Crystal; Symmetry; Method; ρ_ph(300 K) along the best-conducting direction (r2SCAN) [μΩ·cm]; Resistivity anisotropy ρ_max/ρ_min (r2SCAN); Ziman resistivity ρ_e-ph at T = 77 K (r²SCAN) [μΩ·cm]; Temperature coefficient of the phonon-limited resistivity at 300 K in r2SCAN [% per K]; τ_Drude (300 K, r2SCAN) [fs]; r2SCAN plasma frequency [eV]
HfPtScTc; #216; r2SCAN; 9.01; 1; 1.39; 0.364; 51.8; 3.24